Relaxed structures from a DFT study of interstitial H at the 90° Shockley partial in Ge (Fd-3m)

They can include metastable forms and reference structures, such as a clean host or a free molecule. Learned potentials proposed many of the starting structures, and made any amorphous part.

The defect in the dipole's cell (Ge576H, net moment 1 μB), relaxed in r2SCAN:
577
Lattice="19.6666 -19.7399 -0.006 21.9507 19.7399 -0.0039 0 0 16.0607" pbc="T T T"
Ge 24.11 -13.558 0.04
Ge 19.51 -12.732 0.041
Ge 26.376 -12.688 0.028
Ge 12.46 -10.277 0.037
Ge 19.471 -10.271 -0.005
Ge 14.8 -9.445 0
Ge 32.088 6.05 0.049
Ge 27.414 9.457 -0.005
Ge 29.755 10.29 0.031
Ge 15.836 12.705 0.031
Ge 22.711 12.747 0.038
Ge 18.104 13.569 0.042
Ge 25.023 13.568 0.048
Ge 21.946 -16.855 0.104
Ge 17.333 -16.013 0.112
Ge 17.202 -13.554 0.055
Ge 7.8 -6.946 0.055
Ge 10.131 -6.04 0.05
Ge 10.118 -3.517 0.072
Ge 33.168 -3.011 0.109
Ge 5.276 -2.869 0.115
Ge 36.99 2.883 0.141
Ge 9.041 3.029 0.113
Ge 32.102 3.529 0.069
Ge 4.547 3.729 0.102
Ge 34.42 6.959 0.056
Ge 18.006 16.021 0.102
Ge 24.92 16.029 0.095
Ge 20.275 16.866 0.105
Ge 39.633 -0.414 0.197
Ge 2.589 0.423 0.203
Ge 4.942 -0.409 0.268
Ge 37.281 0.417 0.263
Ge 32.723 -0.63 0.542
Ge 9.485 0.651 0.545
Ge 30.343 -0.652 1.491
Ge 11.858 0.668 1.491
Ge 16.439 -0.414 1.762
Ge 23.39 -0.404 1.824
Ge 18.797 0.415 1.826
Ge 25.75 0.424 1.763
Ge 29.778 -10.224 1.935
Ge 32.088 -7.087 1.93
Ge 25.231 -6.987 1.939
Ge 20.665 -6.161 1.941
Ge 27.531 -6.183 1.916
Ge 20.772 -3.699 1.898
Ge 27.588 -3.744 1.875
Ge 13.726 -3.628 1.898
Ge 29.901 -3.035 1.861
Ge 16.127 -2.863 1.891
Ge 23.104 -2.857 1.887
Ge 19.083 2.867 1.89
Ge 26.069 2.873 1.884
Ge 12.304 3.049 1.861
Ge 28.478 3.638 1.889
Ge 21.412 3.711 1.903
Ge 14.614 3.757 1.873
Ge 14.677 6.196 1.916
Ge 21.539 6.173 1.94
Ge 16.977 7.002 1.939
Ge 23.871 7 1.949
Ge 10.123 7.102 1.935
Ge 12.434 10.238 1.939
Ge 22.964 -12.729 2.042
Ge 15.977 -10.269 2.012
Ge 22.923 -10.274 1.994
Ge 18.306 -9.452 1.997
Ge 11.291 -9.421 2.046
Ge 25.213 -9.432 1.98
Ge 18.336 -6.987 1.952
Ge 11.304 -6.911 2.046
Ge 34.358 -6.241 2.039
Ge 13.662 -6.113 1.959
Ge 28.547 6.123 1.954
Ge 7.854 6.257 2.047
Ge 30.908 6.92 2.042
Ge 16.998 9.448 1.982
Ge 30.922 9.431 2.041
Ge 23.906 9.465 1.995
Ge 19.29 10.288 1.994
Ge 26.237 10.28 2.008
Ge 19.253 12.743 2.043
Ge 26.213 12.754 2.049
Ge 18.508 -16.847 2.123
Ge 20.793 -16.015 2.108
Ge 13.68 -13.584 2.072
Ge 20.674 -13.56 2.055
Ge 16.005 -12.742 2.053
Ge 6.587 -6.146 2.068
Ge 34.297 -3.809 2.105
Ge 6.507 -3.67 2.108
Ge 36.522 -2.884 2.112
Ge 8.825 -2.768 2.119
Ge 33.393 2.777 2.121
Ge 5.695 2.896 2.119
Ge 35.715 3.681 2.109
Ge 7.915 3.826 2.11
Ge 21.545 13.573 2.052
Ge 21.439 16.029 2.104
Ge 23.731 16.857 2.111
Ge 1.476 -0.419 2.204
Ge 40.747 0.428 2.198
Ge 36.166 -0.433 2.293
Ge 6.052 0.444 2.299
Ge 8.431 -0.325 2.483
Ge 33.785 0.336 2.482
Ge 12.922 -0.311 3.573
Ge 29.273 0.321 3.575
Ge 26.874 -0.415 3.743
Ge 15.318 0.426 3.744
Ge 19.918 -0.418 3.837
Ge 22.27 0.429 3.837
Ge 28.633 -9.442 3.944
Ge 28.633 -7.024 3.927
Ge 30.948 -6.32 3.926
Ge 24.117 -6.146 3.941
Ge 30.951 -3.918 3.893
Ge 17.278 -3.698 3.904
Ge 24.217 -3.687 3.897
Ge 19.637 -2.873 3.901
Ge 26.535 -2.861 3.873
Ge 12.555 -2.761 3.897
Ge 29.647 2.77 3.892
Ge 15.658 2.872 3.873
Ge 22.557 2.883 3.898
Ge 17.97 3.701 3.897
Ge 24.92 3.708 3.899
Ge 11.258 3.933 3.895
Ge 18.088 6.16 3.941
Ge 11.263 6.334 3.931
Ge 13.577 7.038 3.929
Ge 13.58 9.456 3.949
Ge 26.378 -12.687 4.043
Ge 19.468 -10.273 4.009
Ge 26.344 -10.254 3.992
Ge 14.798 -9.447 4.015
Ge 21.778 -9.445 3.996
Ge 14.825 -6.963 3.971
Ge 21.807 -6.985 3.953
Ge 17.178 -6.164 3.954
Ge 25.027 6.174 3.95
Ge 20.399 6.999 3.951
Ge 27.382 6.972 3.967
Ge 20.432 9.459 3.996
Ge 27.414 9.457 4.011
Ge 15.868 10.27 3.995
Ge 22.743 10.287 4.007
Ge 29.754 10.291 4.047
Ge 15.836 12.704 4.048
Ge 21.958 -16.856 4.118
Ge 17.3 -16.019 4.112
Ge 17.194 -13.558 4.066
Ge 24.113 -13.557 4.055
Ge 19.505 -12.735 4.054
Ge 12.458 -10.281 4.052
Ge 7.799 -6.945 4.07
Ge 10.131 -6.04 4.066
Ge 10.118 -3.518 4.086
Ge 33.169 -3.012 4.128
Ge 5.277 -2.87 4.13
Ge 36.941 2.879 4.131
Ge 9.041 3.029 4.13
Ge 32.093 3.527 4.089
Ge 4.555 3.73 4.117
Ge 32.082 6.049 4.062
Ge 34.414 6.955 4.069
Ge 22.711 12.748 4.053
Ge 18.103 13.571 4.057
Ge 25.024 13.568 4.063
Ge 18.003 16.023 4.116
Ge 24.921 16.029 4.11
Ge 20.273 16.867 4.12
Ge 39.63 -0.411 4.211
Ge 2.591 0.422 4.217
Ge 4.944 -0.41 4.283
Ge 37.275 0.419 4.278
Ge 32.723 -0.633 4.563
Ge 9.486 0.651 4.561
Ge 30.343 -0.656 5.507
Ge 11.859 0.668 5.507
Ge 16.438 -0.414 5.775
Ge 23.389 -0.406 5.837
Ge 18.795 0.415 5.836
Ge 25.749 0.423 5.773
Ge 29.778 -10.224 5.949
Ge 32.089 -7.088 5.945
Ge 27.531 -6.183 5.93
Ge 20.771 -3.7 5.912
Ge 27.587 -3.744 5.889
Ge 13.726 -3.628 5.912
Ge 29.9 -3.037 5.877
Ge 16.127 -2.863 5.904
Ge 23.103 -2.858 5.9
Ge 19.081 2.867 5.895
Ge 26.065 2.872 5.899
Ge 12.304 3.049 5.878
Ge 28.473 3.638 5.908
Ge 21.409 3.712 5.9
Ge 14.615 3.757 5.891
Ge 14.677 6.196 5.932
Ge 15.976 -10.27 6.027
Ge 22.923 -10.274 6.008
Ge 18.305 -9.452 6.011
Ge 25.213 -9.432 5.994
Ge 18.335 -6.988 5.966
Ge 25.23 -6.987 5.953
Ge 20.664 -6.162 5.955
Ge 13.662 -6.113 5.973
Ge 28.546 6.122 5.97
Ge 21.538 6.174 5.952
Ge 16.977 7.002 5.955
Ge 23.87 7.002 5.962
Ge 10.123 7.102 5.95
Ge 16.999 9.447 5.998
Ge 23.906 9.466 6.008
Ge 12.434 10.238 5.955
Ge 19.29 10.288 6.009
Ge 26.236 10.281 6.023
Ge 18.505 -16.847 6.119
Ge 20.791 -16.016 6.111
Ge 13.679 -13.584 6.085
Ge 20.673 -13.56 6.066
Ge 16.004 -12.743 6.067
Ge 22.964 -12.729 6.055
Ge 11.291 -9.421 6.06
Ge 11.304 -6.911 6.06
Ge 34.358 -6.24 6.056
Ge 6.588 -6.146 6.084
Ge 34.296 -3.808 6.124
Ge 6.508 -3.671 6.124
Ge 36.521 -2.884 6.129
Ge 8.826 -2.768 6.134
Ge 33.387 2.779 6.141
Ge 5.696 2.896 6.136
Ge 35.71 3.681 6.125
Ge 7.915 3.826 6.127
Ge 7.854 6.257 6.062
Ge 30.906 6.922 6.055
Ge 30.922 9.432 6.055
Ge 19.253 12.743 6.057
Ge 26.213 12.754 6.064
Ge 21.546 13.573 6.067
Ge 21.439 16.029 6.118
Ge 23.73 16.858 6.125
Ge 1.477 -0.418 6.218
Ge 40.748 0.429 6.209
Ge 36.165 -0.431 6.309
Ge 6.052 0.444 6.314
Ge 8.431 -0.324 6.498
Ge 33.784 0.339 6.501
Ge 12.925 -0.31 7.588
Ge 29.265 0.313 7.589
Ge 19.912 -0.42 7.848
Ge 26.866 -0.42 7.755
Ge 15.322 0.426 7.759
Ge 22.26 0.426 7.845
Ge 28.632 -7.025 7.941
Ge 30.948 -6.321 7.941
Ge 30.95 -3.919 7.909
Ge 17.276 -3.698 7.918
Ge 24.214 -3.689 7.911
Ge 19.634 -2.875 7.914
Ge 26.532 -2.866 7.888
Ge 12.557 -2.76 7.912
Ge 29.639 2.762 7.909
Ge 15.665 2.872 7.888
Ge 22.528 2.882 7.9
Ge 17.981 3.699 7.911
Ge 24.874 3.711 7.888
Ge 11.258 3.933 7.911
Ge 11.264 6.335 7.946
Ge 13.578 7.038 7.945
Ge 19.47 -10.272 8.023
Ge 26.342 -10.255 8.007
Ge 14.799 -9.446 8.03
Ge 21.779 -9.445 8.01
Ge 28.632 -9.443 7.959
Ge 14.825 -6.962 7.985
Ge 21.806 -6.985 7.968
Ge 17.178 -6.164 7.968
Ge 24.115 -6.147 7.955
Ge 18.089 6.158 7.956
Ge 25.023 6.176 7.963
Ge 20.399 6.998 7.965
Ge 27.383 6.974 7.981
Ge 13.58 9.457 7.965
Ge 20.433 9.458 8.01
Ge 27.413 9.459 8.026
Ge 15.869 10.27 8.011
Ge 22.744 10.286 8.022
Ge 21.946 -16.855 8.131
Ge 17.326 -16.015 8.115
Ge 17.2 -13.555 8.078
Ge 24.111 -13.558 8.07
Ge 19.509 -12.733 8.067
Ge 26.376 -12.688 8.058
Ge 12.46 -10.279 8.066
Ge 7.8 -6.946 8.086
Ge 10.131 -6.04 8.08
Ge 10.119 -3.517 8.101
Ge 33.167 -3.006 8.145
Ge 5.276 -2.869 8.145
Ge 36.98 2.882 8.125
Ge 9.042 3.029 8.146
Ge 32.091 3.534 8.113
Ge 4.547 3.729 8.131
Ge 32.086 6.052 8.072
Ge 34.419 6.958 8.082
Ge 29.755 10.289 8.063
Ge 15.836 12.705 8.064
Ge 22.711 12.747 8.068
Ge 18.104 13.57 8.072
Ge 25.023 13.568 8.078
Ge 18.005 16.023 8.13
Ge 24.921 16.029 8.124
Ge 20.275 16.867 8.134
Ge 39.635 -0.412 8.224
Ge 2.589 0.423 8.232
Ge 4.943 -0.409 8.298
Ge 37.284 0.421 8.288
Ge 32.718 -0.625 8.582
Ge 9.486 0.651 8.576
Ge 30.328 -0.664 9.523
Ge 11.86 0.668 9.522
Ge 16.441 -0.413 9.791
Ge 23.372 -0.409 9.847
Ge 25.727 0.414 9.779
Ge 27.528 -6.189 9.944
Ge 27.58 -3.752 9.904
Ge 20.766 -3.701 9.926
Ge 13.727 -3.627 9.927
Ge 29.894 -3.046 9.892
Ge 16.129 -2.862 9.92
Ge 23.096 -2.862 9.913
Ge 18.799 0.415 9.853
Ge 19.088 2.867 9.915
Ge 25.995 2.868 9.885
Ge 12.306 3.049 9.893
Ge 28.368 3.646 9.856
Ge 21.418 3.71 9.923
Ge 14.618 3.756 9.905
Ge 14.678 6.195 9.947
Ge 15.981 -10.264 10.041
Ge 22.92 -10.276 10.023
Ge 29.778 -10.223 9.965
Ge 18.308 -9.45 10.026
Ge 25.21 -9.435 10.01
Ge 32.088 -7.086 9.962
Ge 18.335 -6.985 9.981
Ge 25.227 -6.991 9.968
Ge 20.664 -6.162 9.97
Ge 13.664 -6.112 9.989
Ge 28.539 6.125 9.99
Ge 21.537 6.172 9.968
Ge 16.978 7.001 9.97
Ge 23.867 7 9.976
Ge 10.123 7.103 9.966
Ge 16.999 9.446 10.013
Ge 23.905 9.465 10.024
Ge 12.434 10.239 9.97
Ge 19.291 10.287 10.024
Ge 26.235 10.282 10.037
Ge 18.497 -16.847 10.14
Ge 20.785 -16.017 10.131
Ge 13.692 -13.573 10.097
Ge 20.671 -13.561 10.082
Ge 16.014 -12.736 10.08
Ge 22.962 -12.731 10.071
Ge 11.292 -9.42 10.075
Ge 11.304 -6.91 10.075
Ge 34.358 -6.238 10.071
Ge 6.587 -6.146 10.099
Ge 34.297 -3.804 10.139
Ge 6.507 -3.67 10.139
Ge 36.525 -2.885 10.143
Ge 8.826 -2.768 10.149
Ge 33.489 2.779 10.104
Ge 5.692 2.896 10.15
Ge 35.778 3.694 10.119
Ge 7.913 3.826 10.141
Ge 7.853 6.257 10.077
Ge 30.914 6.912 10.068
Ge 30.921 9.427 10.074
Ge 19.253 12.742 10.072
Ge 26.212 12.755 10.079
Ge 21.546 13.572 10.082
Ge 21.44 16.029 10.133
Ge 23.731 16.858 10.141
Ge 1.477 -0.418 10.233
Ge 40.748 0.429 10.225
Ge 36.175 -0.433 10.32
Ge 6.051 0.444 10.33
Ge 8.43 -0.325 10.514
Ge 33.801 0.341 10.513
Ge 12.924 -0.311 11.604
Ge 29.172 0.211 11.604
Ge 26.795 -0.473 11.769
Ge 15.322 0.426 11.775
Ge 30.951 -3.915 11.926
Ge 17.282 -3.692 11.934
Ge 24.189 -3.711 11.927
Ge 19.639 -2.87 11.932
Ge 26.5 -2.906 11.904
Ge 12.557 -2.761 11.927
Ge 19.917 -0.417 11.868
Ge 22.267 0.428 11.867
Ge 29.202 2.638 11.899
Ge 15.665 2.872 11.904
Ge 22.545 2.883 11.929
Ge 17.981 3.698 11.928
Ge 24.899 3.709 11.927
Ge 11.258 3.933 11.925
Ge 19.466 -10.276 12.039
Ge 26.342 -10.254 12.022
Ge 21.775 -9.452 12.026
Ge 14.815 -9.427 12.046
Ge 28.632 -9.442 11.975
Ge 21.797 -6.995 11.983
Ge 28.632 -7.023 11.958
Ge 14.835 -6.948 12.001
Ge 30.947 -6.318 11.958
Ge 17.185 -6.155 11.985
Ge 24.104 -6.163 11.971
H 30.889 3.004 12.022
Ge 18.089 6.158 11.972
Ge 25.019 6.175 11.98
Ge 11.263 6.335 11.961
Ge 13.578 7.038 11.959
Ge 20.399 6.997 11.982
Ge 27.372 6.977 11.996
Ge 13.58 9.457 11.979
Ge 20.433 9.457 12.026
Ge 27.412 9.461 12.041
Ge 15.869 10.27 12.025
Ge 22.744 10.285 12.037
Ge 21.946 -16.855 12.147
Ge 17.313 -16.017 12.143
Ge 17.196 -13.557 12.096
Ge 24.11 -13.557 12.085
Ge 19.506 -12.736 12.084
Ge 26.376 -12.688 12.073
Ge 12.481 -10.249 12.082
Ge 7.8 -6.945 12.101
Ge 10.132 -6.041 12.096
Ge 10.119 -3.518 12.117
Ge 4.547 3.73 12.147
Ge 32.138 6.116 12.094
Ge 34.458 6.998 12.101
Ge 29.753 10.289 12.078
Ge 15.836 12.704 12.078
Ge 22.711 12.747 12.083
Ge 18.105 13.569 12.087
Ge 25.023 13.568 12.093
Ge 18.007 16.021 12.144
Ge 24.92 16.029 12.14
Ge 20.276 16.867 12.15
Ge 33.166 -2.997 12.158
Ge 5.276 -2.869 12.161
Ge 39.636 -0.411 12.24
Ge 2.588 0.423 12.248
Ge 36.962 2.881 12.164
Ge 9.04 3.029 12.16
Ge 32.49 3.651 12.154
Ge 4.942 -0.409 12.313
Ge 37.283 0.418 12.306
Ge 32.704 -0.612 12.582
Ge 9.486 0.651 12.591
Ge 30.329 -0.645 13.548
Ge 11.859 0.668 13.537
Ge 16.44 -0.413 13.808
Ge 25.732 0.412 13.811
Ge 20.767 -3.701 13.945
Ge 27.583 -3.747 13.92
Ge 13.727 -3.627 13.944
Ge 29.896 -3.033 13.907
Ge 16.129 -2.862 13.936
Ge 23.097 -2.862 13.933
Ge 23.377 -0.41 13.872
Ge 18.799 0.415 13.87
Ge 19.088 2.867 13.932
Ge 26.008 2.865 13.948
Ge 12.306 3.049 13.907
Ge 21.418 3.711 13.944
Ge 14.617 3.756 13.92
Ge 22.921 -10.275 14.039
Ge 29.777 -10.224 13.98
Ge 18.31 -9.448 14.043
Ge 25.211 -9.433 14.026
Ge 32.088 -7.087 13.976
Ge 18.337 -6.984 13.998
Ge 25.228 -6.989 13.984
Ge 20.665 -6.162 13.987
Ge 27.529 -6.186 13.962
Ge 13.664 -6.112 14.005
Ge 28.384 3.643 13.988
Ge 28.541 6.126 13.992
Ge 14.678 6.196 13.962
Ge 21.537 6.172 13.985
Ge 16.978 7.001 13.985
Ge 23.868 6.999 13.996
Ge 10.123 7.102 13.981
Ge 16.999 9.446 14.028
Ge 23.905 9.464 14.04
Ge 12.434 10.239 13.985
Ge 19.291 10.287 14.04
Ge 20.786 -16.017 14.148
Ge 13.697 -13.568 14.124
Ge 20.671 -13.561 14.099
Ge 16.019 -12.733 14.101
Ge 22.962 -12.73 14.087
Ge 15.983 -10.261 14.059
Ge 11.293 -9.418 14.091
Ge 11.304 -6.909 14.091
Ge 34.358 -6.238 14.084
Ge 6.587 -6.146 14.114
Ge 34.298 -3.804 14.149
Ge 7.853 6.257 14.092
Ge 30.913 6.916 14.09
Ge 30.922 9.429 14.085
Ge 26.235 10.281 14.055
Ge 19.253 12.742 14.088
Ge 26.212 12.754 14.095
Ge 21.546 13.572 14.098
Ge 21.439 16.029 14.149
Ge 18.498 -16.847 14.161
Ge 6.507 -3.67 14.154
Ge 36.527 -2.889 14.158
Ge 8.825 -2.768 14.164
Ge 1.476 -0.418 14.25
Ge 40.746 0.429 14.243
Ge 33.513 2.779 14.237
Ge 5.692 2.896 14.165
Ge 35.793 3.702 14.19
Ge 7.912 3.826 14.156
Ge 23.731 16.858 14.157
Ge 36.176 -0.44 14.335
Ge 6.051 0.444 14.344
Ge 8.43 -0.325 14.528
Ge 33.8 0.322 14.522
Ge 12.925 -0.31 15.619
Ge 29.259 0.319 15.625
Ge 26.863 -0.419 15.791
Ge 15.322 0.427 15.791
Ge 30.949 -3.918 15.938
Ge 24.215 -3.688 15.943
Ge 19.635 -2.874 15.948
Ge 26.533 -2.865 15.92
Ge 12.556 -2.76 15.943
Ge 19.914 -0.42 15.885
Ge 22.263 0.426 15.887
Ge 29.647 2.764 15.93
Ge 15.665 2.872 15.919
Ge 17.981 3.699 15.944
Ge 11.257 3.933 15.939
Ge 26.342 -10.255 16.038
Ge 21.781 -9.444 16.042
Ge 28.632 -9.443 15.99
Ge 14.825 -6.962 16.017
Ge 21.807 -6.984 15.999
Ge 28.632 -7.025 15.973
Ge 30.946 -6.32 15.971
Ge 17.178 -6.163 16
Ge 24.117 -6.146 15.987
Ge 17.277 -3.698 15.951
Ge 22.535 2.881 15.954
Ge 24.886 3.707 15.963
Ge 18.089 6.158 15.987
Ge 25.025 6.173 15.996
Ge 11.263 6.335 15.976
Ge 13.577 7.038 15.974
Ge 20.399 6.998 15.998
Ge 27.383 6.972 16.012
Ge 13.579 9.457 15.994
Ge 20.433 9.458 16.042
Ge 15.868 10.27 16.04
Ge 22.744 10.286 16.053
